Computed values

| crystal | space group | functional | electronic permittivity, as AMSET was given it |
|---|---|---|---|
| LiGaSe2 | Pna21 | perturbation theory (r²SCAN) | 5.3 |